r2SCAN+rVV10 predicts that vacancy-compensated Mg-doped Pca2₁ Hf<sub>0.25</sub>Zr<sub>0.75</sub>O<sub>2</sub>, Mg on 6.25% of cation sites and vacancies on 3.12% of O sites (stress-free, one quasi-random Zr23Hf7Mg2O62 cell, uniform polarization reversal with oxygen crossing the cation planes, through Pbcm) (remark: not checked against measurements) has a switching barrier of 147.7 meV per formula unit, an energy of the reversed state relative to the start, with the dopants left in place of 16.0 meV per formula unit and a spontaneous polarization (half the charge switched along c) of 69.3 μC/cm².